hafnium tungsten beryllium carbide HfW₂Be₂C₄ (R-3m), no spin; HSE06; calculated bandgap energy 0.00 eV
GaIn₂AgCs₂Te₆ (C2/c); r²SCAN; calculated bandgap energy 1.60 eV
Mg₂GeSe₃ (Imm2); HSE06; calculated bandgap energy 1.62 eV
AlGaCdSiAs₄ (I-4); an optimally tuned hybrid with spin-orbit coupling; calculated bandgap energy 1.76 eV
ZrAl8C7 (R-3m); HSE06; calculated bandgap energy 0.42 eV
yttrium rhodium nitride YRhN₂ (R-3m); r²SCAN; calculated bandgap energy 1.43 eV
Nb₂Si₃As (P4/nmm); r²SCAN; calculated bandgap energy 0.00 eV
barium palladium fluoride BaPdF₅ (C2/c); r²SCAN; calculated bandgap energy 1.21 eV
Te3Se3 (R3); HSEsol; calculated bandgap energy 1.36 eV [experimental value: Se0.5Te0.5 (alloy, P3121): optical gap 0.75 eV (approximate, nominal composition, optical absorption)]
thallium gadolinium titanium oxide TlGdTi₂O₆ (Cmc2₁); HSE06; calculated bandgap energy 2.99 eV
Sn₂GeRuS₄ (P1); HSEsol; calculated bandgap energy 1.96 eV
ordered Hg₀.₇₅Cd₀.₂₅O (P-43m); HSEsol; calculated bandgap energy 0.00 eV
calcium pyrotantalate (Fd-3m); HSE06; calculated bandgap energy 3.85 eV
Mg3N2 (Pbcn); DD-r²SCANH; calculated bandgap energy 3.24 eV [experimental value: Mg3N2 (anti-bixbyite, Ia-3): band gap 2.8 eV]
yttrium ruthenium oxide Y₅Ru₂O₁₂ (C2/m); HSE06; calculated bandgap energy 2.25 eV
Ba2SrAu2Al2O5 (P1); G0W0 with spin-orbit coupling; calculated bandgap energy 0.63 eV
BeWO4 (I-4); HSE06; calculated bandgap energy 6.48 eV
lanthanum gallium oxide La₄Ga₆O₁₅ (Ima2); HSE06; calculated bandgap energy 4.73 eV
cesium lead silicide Cs₂PbSi (P-42c); HSE06; calculated bandgap energy 1.31 eV
Nb₂O₃F₃ (P2); HSE06; calculated bandgap energy 0.78 eV
ScBO3 (R32); HSE06; calculated bandgap energy 6.44 eV
In₂MgP₁₂N₂₂ (Pm); HSE06; calculated bandgap energy 4.47 eV
ordered Ga₀.₅Al₀.₅Ge₀.₅Si₀.₅As (P6₃mc); r²SCAN+rVV10; calculated bandgap energy 1.19 eV
Ca4DyO5 (I4/m); r²SCAN (remark: 4f levels left out); calculated bandgap energy 0.00 eV